Simulation summary

Y6Si2CI6 (C2/m); SCAN+rVV10 (remark: doubtful: it includes the strain energy of another functional's geometry); mixing enthalpy with respect to R-3m Y2CI2 and R-3m Y2SiI2 23.83 meV per atom